Calculations on Sr4Au2BiSb (P4/mmm, #123) with r²SCAN+rVV10 yield a calculated density of 7.32 g/cm^3 and a cohesive energy Ec of 3.59 eV per atom.

Calculations on PdBe2 (R-3m, #166) with r²SCAN yield a calculated density of 6.90 g/cm^3, an energy above the lowest-energy combination of other phases of 39 meV/atom, a cohesive energy Ec of 4.31 eV per atom and a DOS at EF of 0.30 per eV per atom.

Calculations on HfTiVO6 (P4_2nm, #102) with r²SCAN+U yield a calculated density of 6.31 g/cm^3 and an energy above the lowest-energy combination of other phases of 55 meV/atom.

With r²SCAN, we obtain for Ni2SbTe2 (P6_3/mmc, #194) a calculated density of 7.56 g/cm^3, an energy above the lowest-energy combination of other phases of -36 meV/atom, a cohesive energy Ec of 3.55 eV per atom and a DOS at EF of 0.44 per eV per atom.

Calculations on Rb2Mo3O10 (C2/c, #15) with r²SCAN yield a calculated density of 3.88 g/cm^3, an energy above the lowest-energy combination of other phases of -6 meV/atom and a cohesive energy Ec of 5.33 eV per atom.

Calculations on PtI2 (R-3, #148) with r²SCAN yield a calculated density of 7.09 g/cm^3, an energy above the lowest-energy combination of other phases of 44 meV/atom and a cohesive energy Ec of 2.90 eV per atom. In experiments on PtI2 (P21/c), the density is 7.65 g/cm³. In experiments on PtI2 (phase not stated), the cohesive energy is 2.87 eV per atom (heats of formation).

Calculations on CoO2 (P4_2/mnm, #136) with r²SCAN yield a calculated density of 5.91 g/cm^3, an energy above the lowest-energy combination of other phases of -7 meV/atom, a cohesive energy Ec of 4.59 eV per atom and a DOS at EF of 0.18 per eV per atom.

Calculations on CrP (P-6m2, #187) with r²SCAN yield a calculated density of 5.70 g/cm^3, an energy above the lowest-energy combination of other phases of 180 meV/atom, a cohesive energy Ec of 3.83 eV per atom and a DOS at EF of 0.47 per eV per atom. In experiments on CrP (Pnma), the density is 5.5 g/cm³ (single crystal, 300 K, electrolytic crystals, specific gravity).

Calculations on Sr3HgHf2Zr2O12 (P1, #1) with r²SCAN yield a calculated density of 7.31 g/cm^3, an energy above the lowest-energy combination of other phases of 29 meV/atom and a cohesive energy Ec of 6.50 eV per atom.

Calculations on VMoO5 (P4/n, #85) with r²SCAN yield a calculated density of 4.07 g/cm^3, an energy above the lowest-energy combination of other phases of 41 meV/atom and a cohesive energy Ec of 5.78 eV per atom.

With r²SCAN+rVV10, we obtain for ZnGaSnAs3 (C222_1, #20) a calculated density of 5.49 g/cm^3, an energy above the lowest-energy combination of other phases of 5 meV/atom and a cohesive energy Ec of 3.19 eV per atom.

Calculations on Pb3BiNiNb3O13 (P1) with r²SCAN yield a calculated density of 7.63 g/cm^3, an energy above the lowest-energy combination of other phases of 29 meV/atom and a cohesive energy Ec of 5.53 eV per atom.